At the DFT (PBEsol) level, the (001) surface of Ta2WMo8 [C2/m, No. 12] (slab thickness = 13.6 Å) shows a DOS within ~0.2 eV of E_F of 0.823 states/eV per atom.